| formula | symmetry | method | remark | formation energy from the elements [eV/atom] |
|---|---|---|---|---|
| CdSn5O6 | P4mm | revPBE | doubtful: it includes the strain energy of another functional's geometry | -1.03 |
| Co3Ag3Sb2 | P4mm | PET-OMat-S (machine-learned potential) | - | 0.17 |
| ScOBiS2 | P4/nmm | PBE+D3(BJ) | - | -1.67 |
| Cd3BiPAs2 | P-6m2 | DFT (PBEsol) | doubtful: it includes the strain energy of another functional's geometry | 0.14 |